First-principles data

monoclinic CuNiS<sub>4</sub> (C2/c) / DFT (LDA) / average DOS within approximately ±0.4 eV of the Fermi level 0.530 states/eV per atom
orthorhombic K<sub>2</sub>H<sub>2</sub>AlOF<sub>5</sub> (Cmcm), point defect Hg<sub>Al</sub>, site fraction 1/4 / DFT-r2SCAN / net spin magnetic moment per cell 1 μ_B / maximum spin magnetic moment on a single atom 0.344 μ_B
monoclinic ZrPS (C2/m), point defect Br<sub>S</sub>, site fraction 1/10 / DFT-r2SCAN / a 6.094 angstrom / b 12.41 angstrom / c-axis lattice parameter 3.599 angstrom / average nearest-neighbor distance at the 4-coordinate dopant site 2.749 angstrom / ΔV<sub>atom</sub>/V<sub>atom</sub> 0.958 %
CuAl<sub>2</sub>, thin (010)-oriented layer, t<sub>film</sub> ≈ 8 Å, surface ∥ parent {110}_cubic, outermost Cu → Ru / DFT-PBEsol / nearest-neighbor distance averaged over all atoms 2.463 angstrom / vertical height h between the lowest and highest atoms 7.356 angstrom / distance from a substituted site to the nearest host atom in the film 2.462 angstrom
Cr4AgZnTe4Se4 (Imm2) / DFT-HSE06 / average DOS within approximately ±0.4 eV of the Fermi level 0.202 states/eV per atom / electron spin polarization in an energy window around E<sub>F</sub> 25.79 % / maximum spin magnetic moment on a single atom 3.248 μ_B
monoclinic Pd<sub>7</sub>MgSb<sub>2</sub>As<sub>2</sub> (C2/m), point defect V<sub>Pd</sub><sup>0</sup> (12-fold site), 48 atoms per supercell / r2SCAN+SOC / average DOS within approximately ±0.4 eV of the Fermi level 0.434 states/eV per atom
orthorhombic Ga<sub>2</sub>Al<sub>2</sub>ZnPd<sub>3</sub>Sr<sub>2</sub> (I2<sub>1</sub>2<sub>1</sub>2<sub>1</sub>) / DFT-r2SCAN / theoretical energy gap 0.0 eV
tetragonal ordered Hf<sub>0.5</sub>Ti<sub>0.5</sub>O<sub>2</sub> (I4<sub>1</sub>md) / SevenNet-l3i5 (machine-learned potential) / Debye temperature derived from elastic moduli 545.3 K
Mg2YPd4Al (R-3m), (11-20) surface, 6.8 Å film / HISS / average DOS within approximately ±0.2 eV of the Fermi level 0.346 states/eV per atom
tetragonal GaZn<sub>3</sub>Ca (I4mm), point defect Li<sub>Ga</sub>, site fraction 1/5 / DFT-r2SCAN / a 4.177 angstrom / c-axis lattice parameter 10.73 angstrom / average nearest-neighbor distance at the 5-coordinate dopant site 2.545 angstrom / ΔV<sub>atom</sub>/V<sub>atom</sub> 0.400 %
MgRh2NiC (P4/mmm), Ag substituting for Rh, 1 in 12 / MS-PBEl / average DOS within approximately ±0.4 eV of the Fermi level 0.415 states/eV per atom
Mo2RuTe4 (P-1), (001) surface, 14.1 Å film / DFT-r2SCAN / VBM depth below vacuum 4.9 eV
triclinic SnLi<sub>4</sub>SiS<sub>6</sub> (P1) / rSCAN / theoretical energy gap 2.9 eV
monoclinic PbCs<sub>2</sub>Br<sub>4</sub> (100) surface (C2/m), 6.2 Å thick film / HISS+SOC / theoretical minimum direct energy gap 3.935 eV
monoclinic Fe<sub>10</sub>Si (100) surface (C2/m), 14.9 Å thick film / HSE12 (remark: doubtful: it includes the strain energy of another functional's geometry) / surface energy γ 1.9 J/m^2
hexagonal VWTa<sub>2</sub>S<sub>8</sub> (P-6m2) / DFT-r2SCAN (remark: doubtful) / average DOS within approximately ±0.4 eV of the Fermi level 0.329 states/eV per atom
chalcopyrite AlCuS<sub>2</sub> (I-42d), point defect Hg<sub>Cu</sub>, doped with 10% mercury / DFT-r2SCAN / a 5.358 angstrom / c-axis lattice parameter 10.52 angstrom / average nearest-neighbor distance at the 4-coordinate dopant site 2.696 angstrom / ΔV<sub>atom</sub>/V<sub>atom</sub> 2.851 %
CaPS3 (R-3), neutral Ca interstitial, 40-atom cell / DFT (LDA) (remark: doubtful) / net spin magnetic moment per cell 0.000 μ_B
monoclinic Zn<sub>2</sub>Na<sub>2</sub>RbCsS<sub>4</sub> (C2) / LAK (remark: doubtful: it includes the strain energy of another functional's geometry) / ΔE<sub>mix</sub> vs. C2/c CsNaZnS<sub>2</sub> and C2/c RbNaZnS<sub>2</sub> 4.133 meV per atom
monoclinic NbZr<sub>4</sub>CN<sub>4</sub> (Cm), point defect N<sub>i</sub><sup>0</sup>, 30 atoms per supercell, pure elements as reference / DFT-PBEsol / ΔE<sub>f</sub> 2.4 eV
cubic BiInRh (F-43m) / DFT (LDA) / average DOS within approximately ±0.2 eV of the Fermi level 0.449 states/eV per atom / average Fermi velocity 7.240 10⁵ m/s
tetragonal Zn<sub>2</sub>Pt<sub>2</sub>Ba (100) surface (I4/mmm), 10.8 Å thick film / DFT-HSE06 (remark: doubtful: it includes the strain energy of another functional's geometry) / surface energy γ 0.9 J/m^2
Au<sub>6</sub>Pd<sub>2</sub>Hf, thin (100)-oriented layer, thickness t ≈ 12 Å (ordered-cell indices) / DFT-HSE06 / average DOS within approximately ±0.2 eV of the Fermi level 0.365 states/eV per atom
triclinic Al<sub>3</sub>Cu<sub>4</sub>Ir<sub>3</sub> (P-1), point defect Zn<sub>Cu</sub> (next to 4 Al, 4 Cu and 3 Ir), site fraction 1/12 / optB88-vdW (remark: doubtful: it includes the strain energy of another functional's geometry) / substitution energy E<sub>sub</sub> -0.2 eV